r2SCAN run on Y2O2(CN2) (space group P63/mmc) finished: r.m.s. amplitude of thermal vibration of N along the c-axis at T = 298 K = 0.075 angstrom, r.m.s. amplitude of thermal vibration of N transverse to the c-axis at T = 298 K = 0.111 angstrom
r2SCAN run on strontium gallium sulfide (SrGa2S4) (space group Cccm) finished: rms vibrational amplitude of Sr in the a direction at 298 K = 0.128 angstrom, rms vibrational amplitude of Sr in the b direction at 298 K = 0.107 angstrom, r.m.s. amplitude of thermal vibration of Sr along the c-axis at T = 298 K = 0.104 angstrom, rms vibrational amplitude of Ga in the a direction at 298 K = 0.080 angstrom, rms vibrational amplitude of Ga in the b direction at 298 K = 0.108 angstrom, r.m.s. amplitude of thermal vibration of Ga along the c-axis at T = 298 K = 0.109 angstrom
r2SCAN run on BaPdO2 (space group Cmcm) finished: rms vibrational amplitude of Ba in the a direction at 298 K = 0.093 angstrom, rms vibrational amplitude of Ba in the b direction at 298 K = 0.088 angstrom, r.m.s. amplitude of thermal vibration of Ba along the c-axis at T = 298 K = 0.091 angstrom, rms vibrational amplitude of Pd in the a direction at 298 K = 0.097 angstrom, rms vibrational amplitude of Pd in the b direction at 298 K = 0.077 angstrom, r.m.s. amplitude of thermal vibration of Pd along the c-axis at T = 298 K = 0.069 angstrom
r2SCAN run on lanthanum indium chromium sulfide (La3InCrS7) (space group P1) finished: rms vibrational amplitude of Cr in the a direction at 298 K = 0.113 angstrom, rms vibrational amplitude of Cr in the b direction at 298 K = 0.098 angstrom, r.m.s. amplitude of thermal vibration of Cr along the c-axis at T = 298 K = 0.100 angstrom, rms vibrational amplitude of S in the a direction at 298 K = 0.111 angstrom, rms vibrational amplitude of S in the b direction at 298 K = 0.100 angstrom, r.m.s. amplitude of thermal vibration of S along the c-axis at T = 298 K = 0.100 angstrom
r2SCAN run on barium magnesium silicide (Ba3MgSi2) (space group Ibam) finished: rms vibrational amplitude of Ba in the a direction at 298 K = 0.128 angstrom, rms vibrational amplitude of Ba in the b direction at 298 K = 0.132 angstrom, r.m.s. amplitude of thermal vibration of Ba along the c-axis at T = 298 K = 0.132 angstrom, rms vibrational amplitude of Mg in the a direction at 298 K = 0.125 angstrom, rms vibrational amplitude of Mg in the b direction at 298 K = 0.114 angstrom, r.m.s. amplitude of thermal vibration of Mg along the c-axis at T = 298 K = 0.128 angstrom
r2SCAN+U run on CoCaGe2O6 (space group C2/c) finished: rms vibrational amplitude of Ca in the a direction at 298 K = 0.093 angstrom, rms vibrational amplitude of Ca in the b direction at 298 K = 0.081 angstrom, r.m.s. amplitude of thermal vibration of Ca along the c-axis at T = 298 K = 0.083 angstrom, rms vibrational amplitude of Co in the a direction at 298 K = 0.077 angstrom, rms vibrational amplitude of Co in the b direction at 298 K = 0.076 angstrom, r.m.s. amplitude of thermal vibration of Co along the c-axis at T = 298 K = 0.070 angstrom
r2SCAN run on brookite TiO2 (space group Pbca) finished: rms vibrational amplitude of Ti in the a direction at 298 K = 0.066 angstrom, rms vibrational amplitude of Ti in the b direction at 298 K = 0.069 angstrom, r.m.s. amplitude of thermal vibration of Ti along the c-axis at T = 298 K = 0.068 angstrom, rms vibrational amplitude of O in the a direction at 298 K = 0.071 angstrom, rms vibrational amplitude of O in the b direction at 298 K = 0.074 angstrom, r.m.s. amplitude of thermal vibration of O along the c-axis at T = 298 K = 0.075 angstrom
r2SCAN+U run on strontium cobalt oxide (Sr6Co5O15) (space group C2) finished: rms vibrational amplitude of Sr in the a direction at 298 K = 0.087 angstrom, rms vibrational amplitude of Sr in the b direction at 298 K = 0.078 angstrom, r.m.s. amplitude of thermal vibration of Sr along the c-axis at T = 298 K = 0.083 angstrom, rms vibrational amplitude of Co in the a direction at 298 K = 0.062 angstrom, rms vibrational amplitude of Co in the b direction at 298 K = 0.064 angstrom, r.m.s. amplitude of thermal vibration of Co along the c-axis at T = 298 K = 0.065 angstrom